Calculated properties

formula; space group; system; functional; lowest barrier to long-range interstitial H migration from a machine-learned interatomic potential [eV]
LuAsO4; No. 141; ion: H, by: interstitial, directions: 1; a learned potential (on structures that it relaxed and DFT didn't); 0.36
MgTi3V2Si2O16; No. 12; ion: H, by: interstitial, directions: 1; a learned potential (on structures that it relaxed and DFT didn't); 0.06
Na2SiO3; Cmc21; ion: H, by: interstitial, directions: 1; a learned potential (on structures that it relaxed and DFT didn't); 0.43
α-quartz GeO2; P3221; ion: H, by: interstitial, directions: 1; a learned potential (on structures that it relaxed and DFT didn't); 0.36